According to r2SCAN, an O vacancy near the interface of amorphous Al2O3 on β-Ga2O3(-201) (1.4 Å into the amorphous Al2O3 from interface 1, at a site bonded to 3 Al, Fermi level at the VBM of β-Ga2O3, against O2 molecules) (remark: one site in one model; not checked against measurements) has a defect formation energy in charge state +1 of 4.51 eV and a defect formation energy in charge state 0 of 7.20 eV. At the HSE06 level, N at an interstitial site in HfZrO4 in Pc, #7 (net spin 0 μB at charge +1 and 1 μB at charge 0) (remark: from an extrapolated curve; such values missed their lab check) shows a structural relaxation energy of the q = 0 state from the atomic positions of the q = +1 state of 4.00 eV. At the harmonic transition-state theory on optB88-vdW//rev-vdW-DF2 level, the reaction Rh(C2H4)2(Cp)* → Rh(C2H4)(Cp)* + C2H4* on Rh(111) precovered with 12.7 H per nm² (1.57 nm² cell) (remark: the same calculation in rev-vdW-DF2 missed its lab check on clean surfaces' barriers; any barrier to entering the layer is left out; only an estimate, as no saddle converged; may be too fast, as any rise to the separated fragments isn't counted) shows a log10(reaction probability per collision from the gas) at 300 °C, site blocking by the layer ignored of -2.5. At the ωB97X-D3(BJ) level, the pre-reactive complex of the abstraction RuCl2(CO)3 + SiCl3 → RuCl(CO)3 + SiCl4 in the gas phase (doublet) shows a Ru–Cl distance (bond broken in the reaction) of 2.29 Å, a MBO of the Ru–Cl bond that breaks in the reaction of 1.09, a r(Si–Cl) for the bond made in the reaction of 3.42 Å and a Mayer bond order for the silicon–chlorine bond established in the course of the reaction of 0.00. According to optB88-vdW//rev-vdW-DF2, the reaction MoH2Cp2* → MoH2(cyclo[CCHCHCHCH])(Cp)* + H* on Si-terminated tetragonal MoSi2(112) precovered with 6.1 Cl per nm² (1.65 nm² cell) (remark: the same calculation in rev-vdW-DF2 missed its lab check on clean surfaces' barriers; the surface itself rearranges; the layer rearranges into a higher form than its reference, and a lower one may exist; the search may have missed a lower arrangement of the layer; may include a further rebuilding of the surface) has a transition-state level on the energy profile, with the gas-phase reactant as zero of 0.85 eV. According to r²SCAN+rVV10, (La, Sc) co-substituted perovskite BaTiO3 (1 La on Ba sites and 1 Sc on Ti sites per 8 formula units) (one quasi-random cell, stress-free, space group R3m) (remark: not checked against measurements) has a mean Sc–X distance (X = bonded atom) of 2.094 Å, a minimum Sc bond distance d_min of 2.080 Å, a Sc effective coordination number of 6, a largest Sc displacement magnitude u_max from ideal positions of 0.07 Å and a largest O displacement magnitude u_max from ideal positions of 0.13 Å. According to r²SCAN+rVV10, GaMe3 adsorbed on bare tetragonal SrTiO3(001), SrO-ended (coverage 0.83 per nm², intact) (remark: the real surface's reconstruction is left out) has a shortest C(adsorbate)-Sr(surface) bond length of 2.89 Å, a shortest Ga(adsorbate)-O(surface) bond length of 1.90 Å, a largest Δd(Ga-C) on adsorption of 0.064 Å and a largest Δd(C-H) on adsorption of 0.010 Å. According to binary-encounter-Bethe (BEB) theory on G0W0 levels//ωB97X-D3(BJ), gaseous LaEtCl2 (name: dichloro(ethyl)lanthanum) (remark: not checked against measurements) has a maximum total electron-impact ionization cross section of 19.2 Å² and an electron energy at the peak of the ionisation cross section of 66 eV. At the PBEsol + harmonic transition-state theory on rescaled RPBE geometries and vibrations level, B migration by the interstitial mechanism in Fe in Im-3m (ferromagnetic, under 1 bar each of B2H6 and H2, as if the solution stayed dilute and no compound formed) (remark: the same calculation in RPBE missed its lab check on diffusivities) shows a log10 permeability in atoms/(m·s) at 100 °C of 7.1. At the HSE06+D3(BJ) level, interstitial oxygen close to the interface of a-HfO2 on 1L MoS2 (0.1 Å into the monolayer MoS2 from interface 1, bonded to 1 S at charge 0, bonded to 1 H + 1 Hf at charge -2) (remark: one site in one model; a metastable level; this method missed its lab check) shows a CTL (0/-1) referenced to the VBM of single-layer MoS2 of 2.02 eV, an EC − ε(0/-1) for monolayer MoS2 of 0.10 eV, a (0/-1) charge transition level above the a-HfO2 VBM of 2.84 eV and an Ec − E(0/-1), amorphous HfO2 of 2.71 eV. At the r²SCAN ΔSCF level, a Zn atom (neighbours O at 1.87, 1.91, 2.07, 2.15 and 2.46 Å; nearest metal Ga at 2.72 Å; 2.26 Å from the defect) at interstitial H (charge +1; as a hydroxyl; nearest metals Zn at 2.3 Å, Zn at 2.3 Å, Zn at 2.5 Å, Zn at 2.6 Å and Zn at 2.6 Å) in amorphous Ga-Zn oxide (Ga:Zn = 1:5) (remark: not checked against measurements; a learned potential made the glass; without the cell's charged background, about 0.2 eV higher per unit of positive charge) shows a Zn 2p BE shift vs. mean Zn BE of the defect-free film of 0.10 eV. According to DD-r²SCAN, Al substituting for Si complexed with a vacant C site in beta-SiC (in its lowest form at each charge) (remark: not checked against measurements) has a lowest principal value of the force dipole tensor at defect charge q = +1, Fermi level at the top of the valence band (positive when it dilates the crystal) of 0.6 eV, an elastic dipole P_mid (intermediate eigenvalue, positive for outward expansion of the crystal), charge +1, EF = VBM of 3.3 eV and a largest elastic dipole eigenvalue at charge +1, Fermi energy at the valence-band maximum (positive if the lattice expands) of 3.3 eV. At the LAK on r²SCAN geometries level, a Ga atom (bonded to 4 O; 3.85 Å from the defect) at an O vacancy holding one H (charge +1; as H on metal; the missing O was bonded to 4 In; nearest metals In at 2.0 Å, In at 2.0 Å, In at 2.3 Å, In at 3.6 Å and In at 3.6 Å) in In-Ga-Zn oxide (amorphous, 5:1:3 metal atomic ratio) (remark: such values missed their lab check; a learned potential made the glass; the sign means little, as η is near 1) shows a nuclear quadrupole coupling constant C_Q of ⁷¹Ga of -20.5 MHz. According to RPBE//rev-vdW-DF2, CH3CH2O* on Ru(0001) bearing 3.1 pre-adsorbed N,N′-dimethylacetamidinate (Me-amd) ligands per nm² (1.59 nm² cell, Me-amd: N,N'-dimethylacetamidinate) (remark: the same calculation in rev-vdW-DF2 missed its lab check on clean surfaces; the clean surface's cell may differ in width) has a change in adsorption energy relative to the clean surface (positive = weaker binding) of 1.40 eV. At the r2SCAN level, a free-standing 1.24 nm thick (111) film of TiSi2 in Fddd (with a the shortest axis and c the longest, 20 atomic layers, both faces Si-terminated and cut 0.28 Å above the next Si layer, with 4.4 O atoms/nm² adsorbed in an ordered layer on the top face, 300 K, current along [1-10]) (remark: not checked against measurements; partly reconstructed from the ideal cut; for the clean film: partly reconstructed from the ideal cut) shows a fraction of the adsorbate-free film's ballistic conductance along the same lattice direction of 0.926. According to PBEsol on r²SCAN geometries, vacancy-mediated migration of Sc in hexagonal V2AlC in P6_3/mmc, #194 (on Al's site, paired with a vacancy of Al) (remark: not checked against measurements; an upper bound; activation energies built on it missed their lab check) has a migration barrier within the (001) plane of 0.88 eV and a highest saddle-point energy for solute jumps, relative to the most stable solute–vacancy pair of 0.68 eV. According to HISS, Hf substituting for In complexed with a vacant O site in c-In2O3 (on the In site with 6 O neighbours at a mean 2.19 Å, net spin 0 μB at charge +3 and 1 μB at charge +2) (remark: the pair isn't bound at some charges) has a total mass-weighted distortion ΔQ (+3/+2) of 3.33 amu^½ Å and a max. atomic displacement, +3/+2 of 0.22 Å. According to PBEsol + harmonic transition-state theory on rescaled r²SCAN geometries and vibrations, C migration by the interstitial mechanism in ZrSi2 in Cmcm (in the slowest direction, along [010]) (remark: not checked against measurements; the barrier within one plane is at rougher settings; the barrier for three-dimensional diffusion is at rougher settings; one hop wasn't confirmed by a DFT saddle, so a barrier may be higher; most of the impurity would be trapped at vacancies, so a measured diffusivity would be lower) has a log₁₀ D (D in m²/s) at 100 °C of -26.0, a log₁₀ D (D in m²/s) at 400 °C of -17.0, a log₁₀ D (D in m²/s) at 800 °C of -12.8, an activation energy for diffusion from the Arrhenius slope at 400 °C of 1.50 eV and a common logarithm of the diffusion frequency factor D₀ in m²/s at 400 °C of -5.7. According to r2SCAN, an O atom (bonded to 2 In and 1 Zn; to 2 In and 2 Zn without the defect; 2.76 Å from the defect) at an O vacancy holding one H (charge -1; as H on metal; the missing O was bonded to 2 In and 1 Zn; nearest metals In at 1.7 Å, Zn at 1.8 Å, In at 2.6 Å, Zn at 2.8 Å and In at 3.0 Å) in In-Zn-O in the amorphous phase (In:Zn at. ratio 1:5) (remark: not checked against measurements; a learned potential made the glass; it may ionize in a larger cell; metals trap two of the electrons, and in HSE06 such forms are almost never as stable as charge +1; without the cell's charged background, about 0.2 eV higher per unit of positive charge; with the core hole its sign may differ) has an initial-state O 1s core-level shift (CLS) from the mean O binding energy in the defect-free film of -0.33 eV and a change in the atom's initial-state O 1s binding energy on introducing the defect of 0.23 eV. At the r²SCAN on r²SCAN+rVV10 geometries level, a freestanding nanosheet of polar Pmn2_1-phase HfO2 with (011) faces and 5 cation layers (indexed on a 3.4 × 5.1 × 3.8 Å cell, at -1.5% biaxial strain, bare, faces named by its polarization as cut) (remark: not checked against measurements; the film left that phase as it relaxed, and what it became depends on the search) shows a surface excess energy per unit area, averaged over both sides and referenced to the equally strained crystal of 0.872 J m-2, a ΔE vs. unstrained bulk m-phase (P21/c) of 378.8 meV per cation and a vacuum level difference between the polar faces (positive minus negative) of 0.00 eV. According to r2SCAN, a Si vacancy near the interface of pseudomorphic Ge on Si(001) (4.8 Å into the Si from interface 1, at a site bonded to 4 Si) (remark: one site in one model; the same calculation in HSE06 missed its lab check) has an effective electron correlation energy, U_eff, of the defect in charge state -1 of 0.09 eV and an effective electron correlation energy, U_eff, of the defect in charge state -2 of 0.71 eV. According to r2SCAN, H at an interstitial site complexed with H at an interstitial site in sphalerite (ZnS) (charge 0, D2d symmetry, local vibrational mode: the 3rd highest of 4, mainly a rattling of the whole H2 molecule) has a harmonic frequency of 660 1/cm, a vibrational wavenumber in the harmonic approximation using a cell with 64 sites and a single k point of 662 1/cm and a harmonic frequency with both H atoms of the defect replaced by D of 479 1/cm. According to r²SCAN+rVV10, the reaction O-H* + O-SiH3* → (O)2SiH2* + H2 (later ligand exchange; following O-H* + SiH3(NiPr2) → O-SiH3* + HNiPr2; the grafted Si is bonded to one O of the surface) on (OH + H)/Si(100)-(2×1) at one pair per dimer with all OH along the same edge of the row (1.18 nm² cell) (remark: this method missed its lab check on barriers; may be largely strain) has an energy barrier of 1.60 eV and an activation barrier for the reverse reaction, starting from the adsorbed products of 2.24 eV. According to HSE06 on r²SCAN geometries, an O atom (bonded to 2 In and 2 Zn; 3.81 Å from the defect) (the lower in coupling of 2 such) at an O vacancy (charge +2; the missing O was bonded to 1 In, 1 Ga and 1 Zn; nearest metals Zn at 1.8 Å, Ga at 2.0 Å, In at 2.6 Å, In at 3.3 Å and In at 3.4 Å) in In-Ga-Zn oxide (amorphous, 3:1:2 metal atomic ratio) (remark: such values missed their lab check; a learned potential made the glass; the structure isn't a minimum in HSE06) has a ¹⁷O quadrupolar coupling constant C_Q of -3.25 MHz. At the PBEsol level, the band of the Ru-C stretch of CH bonded to two C and Ru (mixed with the skeletal bend at CH bonded to two C and Ru; one mode per cell) at the reacting site after the step RuCp2 → Ru(C5H5)* + C5H5* on p(2×2)-O on Ir(111) at a quarter monolayer in fcc hollows (1.0 nm² cell) (remark: not checked against measurements; the product may have lower forms) shows an infrared intensity per cell for polarization perpendicular to the surface of 0.0 km/mol. At the LAK on r²SCAN geometries level, an O atom (neighbours Ga at 1.94 Å (which has 4 O), Zn at 2.05 Å (4 O), In at 2.11 Å (6 O); 2.52 Å from the defect) at an O vacancy holding one H (charge 0; as H on metal; the missing O was bonded to 2 In and 1 Ga; nearest metals Ga at 1.6 Å, In at 1.7 Å, Ga at 3.3 Å, In at 3.4 Å and Zn at 3.5 Å) in In-Ga-Zn oxide (amorphous, 2:1:2 metal atomic ratio) (remark: a learned potential made the glass; it may ionize in a larger cell; this form is never the stable one in HSE06) shows a spin-up minus spin-down s-electron count in the atomic PAW sphere of 0.005 electrons and a p component of the local spin magnetization in the PAW sphere of 0.061 electrons. According to RPBE on r²SCAN geometries, iridium impurity atoms dissolved in tetragonal Nb4N3 in I4/mmm, #139 (rich limits set by the pure elements or spontaneous vacancies, ignoring other compounds) (remark: not checked against measurements) has an equilibrium Ea for interstitial diffusion from the ground-state site, Nb-rich of 4.49 eV and an equilibrium Ea for interstitial diffusion from the ground-state site, N-rich of 5.87 eV. According to HSE06 on r²SCAN+rVV10 geometries, polar o-ZrO2 with 6.25% of the cations replaced by Ga and 1.56% of the O sites left vacant as compensation (clamped to the polar phase's (111) plane at -1% biaxial strain, in its own lowest orientation, one quasi-random Zr30Ga2O63 cell) (remark: not checked against measurements; the best-oriented polar phase is strongly distorted) has a calculated energy gap (counting any defect levels) of 5.22 eV. At the LAK with a full core hole on r²SCAN geometries level, an O atom (neighbours Ga at 1.85 Å (which has 4 O), In at 2.14 Å (5 O), In at 2.18 Å (5 O); 2.61 Å from the defect) at an O vacancy (charge 0; the missing O was bonded to 3 In and 1 Ga; nearest metals In at 1.5 Å, In at 2.4 Å, Ga at 2.5 Å, In at 2.6 Å and In at 2.8 Å) in In-Ga-O in the amorphous phase (In:Ga at. ratio 3:1) (1 eV broadening, energy scale calibrated to ZnO's measured peak) (remark: not checked against measurements; a learned potential made the glass; it may ionize in a larger cell; includes a lasting rearrangement of the glass) shows a cross section at the 1st of 3 maxima in the O K-edge NEXAFS spectrum of 0.99 Mb, an O K-edge absorption cross section at the 2nd of 3 peaks of 0.81 Mb and a maximum cross-section of the 3rd of 3 peaks in the O K-edge absorption spectrum of 0.44 Mb. At the rev-vdW-DF2 level, dissociation of adsorbed CH3CH2CH2 into CH3CHCH2* and H* on Si-terminated Mo5Si3(110) (remark: not checked against measurements) shows an energy change of the surface reaction, each species adsorbed on its own of -0.38 eV. At the harmonic transition-state theory on r²SCAN+rVV10//rev-vdW-DF2 level, the reaction Al(N(CH3)2)3* → Al(N(CH3)2)2* + N(CH3)2* on Al/Ni-terminated NiAl(110) precovered with 1.2 iPr-amd per nm² (1.64 nm² cell, iPr-amd: N,N'-diisopropylacetamidinate) (remark: the same calculation in rev-vdW-DF2 missed its lab check on clean surfaces' barriers; may be too fast, as any rise to the separated fragments isn't counted) shows a log10(k1/s⁻¹), forward step, T = 200 °C of 4.3, a log10(k1/s⁻¹), forward step, T = 300 °C of 5.9 and a log10(k1/s⁻¹), forward step, T = 400 °C of 7.0. At the ωB97M-V/C-PCM//B3LYP-D4 level, the aqueous cleavage of the Si-O bond of Si-OH at a corner of the cage Si4O6, whose other corners bear H (a cluster model of SiO2) by HF (3 further explicit waters, etchant at 1 mol/L, associative path) (remark: this method missed its lab check) shows a product-complex free energy at 25 °C, referenced to the free reactants of 24.6 kJ mol⁻¹.